1. disilicon dinitride oxide (Si2N2O) in Cmc2_1, #36, Co_Si, net spin 4 μB at charge -1 and 3 μB at charge -2: DD-r²SCAN ΔQ (-1/-2) 1.31 amu^½ Å, max. atomic displacement, -1/-2 0.18 Å
2. monoclinic zirconia, Ag_Zr, net spin 1 μB at charge -2 and 0 μB at charge -3: DD-r²SCAN ΔQ (-2/-3) 4.64 amu^½ Å, max. atomic displacement, -2/-3 0.41 Å
3. ordered Hf0.5Zr0.5O2 in Pc, #7, N_i, net spin 0 μB at charge -1 and 1 μB at charge -2: HSE06 hybrid DFT (remark: one charge is never the lowest (negative U)) ΔQ (-1/-2) 3.47 amu^½ Å, max. atomic displacement, -1/-2 0.41 Å
4. 4H-SiC in P63mc, Cl on C's site next to interstitial F, on the hexagonal site of C, net spin 0 μB at charge 0 and 1 μB at charge -1, in a metastable form at charge 0: r2SCAN meta-GGA ΔQ (0/-1) 1.51 amu^½ Å, max. atomic displacement, 0/-1 0.24 Å
5. rutile (titanium dioxide), Mo_Ti, net spin 1 μB at charge +1 and 2 μB at charge 0: HISS (remark: depends on the cell's size) ΔQ (+1/0) 2.39 amu^½ Å, max. atomic displacement, +1/0 0.12 Å
6. B4 zinc oxide, Ga_Zn-V_O, net spin 1 μB at charge +2 and 0 μB at charge +1: HISS (remark: one charge is never the lowest (negative U); the pair isn't bound at some charges) ΔQ (+2/+1) 5.79 amu^½ Å, max. atomic displacement, +2/+1 0.39 Å
7. zinc-blende GaAs in F-43m, interstitial Ta, net spin 2 μB at charge +1 and 1 μB at charge 0: HSE06 hybrid DFT ΔQ (+1/0) 3.61 amu^½ Å, max. atomic displacement, +1/0 0.15 Å
8. diamond cubic silicon in Fd-3m, #227, Pt_Si-F_i, net spin 0 μB at charge +1 and 1 μB at charge 0, in a metastable form at charge +1: DD-r²SCAN ΔQ (+1/0) 1.57 amu^½ Å, max. atomic displacement, +1/0 0.09 Å
9. polar orthorhombic hafnium oxide in Pca2_1, #29, Al_Hf, net spin 2 μB at charge +1 and 1 μB at charge 0: r2SCAN meta-GGA (remark: the same atoms are lower as another defect; one charge would lose its carrier to a band) ΔQ (+1/0) 2.48 amu^½ Å, max. atomic displacement, +1/0 0.12 Å
10. β-gallium oxide, S_O-V_Ga, on the Ga site with 4 O neighbours at a mean 1.84 Å and the O site with 3 Ga neighbours at a mean 1.91 Å, net spin 1 μB at charge -2 and 0 μB at charge -3: HISS (remark: one charge is never the lowest (negative U)) ΔQ (-2/-3) 2.38 amu^½ Å, max. atomic displacement, -2/-3 0.19 Å
11. calcium fluoride (CaF2) in Fm-3m, #225, La_Ca, net spin 1 μB at charge 0 and 0 μB at charge -1, in a metastable form at charge 0: HSE06 hybrid DFT ΔQ (0/-1) 2.45 amu^½ Å, max. atomic displacement, 0/-1 0.31 Å
12. V_As near the HfO2/GaAs(110) interface, 5.0 Å into the GaAs from interface 1, the upper (110) face of GaAs against HfO2, at a site bonded to 4 Ga: HSE06 hybrid DFT (remark: one site in one model; this method missed its lab check; includes rebonding) ΔQ (+1/-1) 15.3 amu^½ Å